Within DFT (LDA), (Al, H) co-doped rutile TiO2 (1 Ti-site Al and 1 interstitial H in 8 f.u.) (lowest-energy configuration found, (101) film epitaxially strained to RuO2, space group P1, ideal rutile axes, single domain at 0 K and constant strain) (remark: the same calculation in r2SCAN+rVV10 missed its lab check; for one orientation of the dopants; undoped rutile TiO2 comes out much too soft) is found to have a permittivity between fields of ±1 MV/cm (normal to the film) of 111, a polarization induced by 1 MV/cm (normal to the film, in the stiffer sense) of 9.53 μC/cm² and an energy density stored at 1 MV/cm (normal to the film, in the stiffer sense) of 4.63 J/cm³. rutile TiO2 with 3 Te for Ti in 8 formula units (one quasi-random cell, stress-free, space group C2, the ideal rutile cell's axes a ≤ b, single domain at 0 K and fixed strain) was studied in r2SCAN+rVV10 with PBEsol's Born charges and ε∞ (remark: this method missed its lab check; the cell is polar, so this may be a frozen ferroelectric's response; undoped rutile TiO2 comes out much too soft), where its permittivity between fields of ±1 MV/cm (along c) equals 83.2, its polarization induced by 1 MV/cm (along c) equals 7.28 μC/cm² and its energy density stored at 1 MV/cm (along c) equals 3.59 J/cm³.